Compound & Symmetry & Case & Functional & Remark & Result \\
\hline
Si & - & $\mathrm{H_{i}}$–$\mathrm{Au_{Si}}$ center, total magnetic moment 2 μB for q = 0 and 1 μB for q = -1 & HISS & the spin is unsure; this method missed its lab check & trap level E$_{t}$ − E$_{v}$ (0/-1) 0.82 eV; trap depth E$_{c}$ − E$_{t}$ (0/-1) 0.60 eV \\
O replacing one S atom in isolated 1L puckered SnS & - & - & dielectric-dependent range-separated hybrid r2SCAN & the defect holds the carrier little better than the perfect sheet does; the same atoms are lower as another defect; such values missed their lab check & trap level E$_{t}$ − E$_{v}$ (0/-2) 2.79 eV; trap depth E$_{c}$ − E$_{t}$ (0/-2) 0.29 eV; defect level ε(0/-2) with respect to the vacuum level -2.88 eV \\
ZnTe & - & $\mathrm{Hf_{Zn}}$ center & G₀W₀@r2SCAN + r2SCAN+rVV10 relaxation energies & spin-orbit coupling matters here, and is left out; less sure for a partly filled d or f shell; not converged with the cell's size; not checked against measurements & trap level E$_{t}$ − E$_{v}$ (+2/+1) 1.29 eV \\
beta-Si$_{3}$N$_{4}$ & No. 176 & $\mathrm{V_{N}}$ center, nitrogen site having 3 silicon neighbours, mean distance 1.73 Å, excess of spin-up over spin-down worth 1 μB at charge +2 and 0 μB at charge +1 & HISS & one charge is never the lowest (negative U); this method missed its lab check & trap level E$_{t}$ − E$_{v}$ (+2/+1) 0.69 eV; trap depth E$_{c}$ − E$_{t}$ (+2/+1) 5.94 eV \\